The (110) facet of triclinic Rb$_{31}$BaLaTi$_7$O$_{32}$ [P1, No. 1] was studied in r2SCAN meta-GGA, where its E$_{surf}$ equals 0.33 J/m2.
cubic Sr$_3$Te$_2$Br$_2$ [I2$_1$3, No. 199] was studied in r²SCAN+rVV10, where its theoretical electronic band gap equals 3.05 eV.
clinopyroxene MgGeO$_3$ was studied in r2SCAN meta-GGA, where its hole self-trapping energy equals 0.70 eV and its hole polaron level above the VBM equals 2.00 eV.
Within r²SCAN+U, monoclinic Cu$_3$HfTa$_3$O$_{11}$ [C2/c, No. 15] is found to have a shear modulus μ of 47 GPa and a Young's modulus of elasticity of 129 GPa.
trigonal SrTa$_2$O$_6$ [P-31m, No. 162] was studied in HSE06 hybrid DFT, where its theoretical direct gap E$_g$^dir equals 6.06 eV and its theoretical E$_{gap}$ with SO coupling equals 6.01 eV. As measured, SrTa2O6 (orthorhombic, Pnma) has a band gap of 4.4 eV. As measured, SrTa2O6 (phase not stated) has a band gap of 4.4 eV (powder).
SrMgGe [Pnma] (elements: metals) was studied in r2SCAN meta-GGA, where its E$_{form}$ of the lowest-energy stoichiometric antisite pair equals 1.61 eV.
monoclinic Si$_{39}$C$_{41}$ [Cm, No. 8] was studied in HSE06 hybrid DFT, where its ρ$_{calc}$ equals 3.25 g/cc and its energy above the lowest-energy combination of other phases equals 41 meV per atom.
hexagonal InAlO$_3$ [P6$_3$/mmc, No. 194] was studied in r2SCAN meta-GGA, where its ρ$_{calc}$ equals 5.80 g/cc and its cohesive energy equals 5.42 eV atom⁻¹.
Ba12Lu23AuO48 [Pm] (no spin) was studied in r2SCAN meta-GGA, where its V/N equals 15.0 Å3/atom.
hexagonal ordered In$_{0.75}$Ga$_{0.25}$N [P6$_3$mc, No. 186] was studied in r2SCAN meta-GGA, where its V/N equals 14.4 Å3/atom.
triclinic AgGe$_{20}$O$_{36}$ [P-1, No. 2] was studied in r2SCAN meta-GGA, where its ⟨γ⟩_Wulff equals 0.58 J/m2, its relative area of the most exposed facet family in the Wulff construction equals 60 %, its flatness of the equilibrium crystal shape equals 2.8, its elongation of the equilibrium crystal habit equals 1.19, its sphericity of the equilibrium crystal shape equals 0.70 and its energy of formation of a 5 nm nanocrystal equals -1.615 eV atom⁻¹.
triclinic Ag$_{15}$Ta$_{14}$O$_{42}$ [P-1, No. 2] was studied in r2SCAN meta-GGA, where its formation enthalpy equals -2.14 eV atom⁻¹.
Within r2SCAN meta-GGA, orthorhombic Ti$_3$WC$_4$ [Cmmm, No. 65] is found to have a ρ$_{calc}$ of 7.70 g/cc, an energy above the lowest-energy combination of other phases of 23 meV per atom, a cohesive energy of 7.34 eV atom⁻¹ and a total DOS at the Fermi energy of 0.32 per eV per atom.
Within r2SCAN meta-GGA, LiSrGaN2 [P-1] is found to have an ε$_{elec}$ from r2SCAN of 5.65.
Within r2SCAN meta-GGA, tetragonal Ti$_3$Ge$_2$Si$_2$Se [I-4m2, No. 119] is found to have a formation enthalpy of -0.68 eV atom⁻¹.
Within r2SCAN meta-GGA, rhombohedral LuMo(PO$_4$)$_3$ [R-3, No. 148] is found to have a shear modulus μ of 35 GPa and a Young's modulus of elasticity of 85 GPa.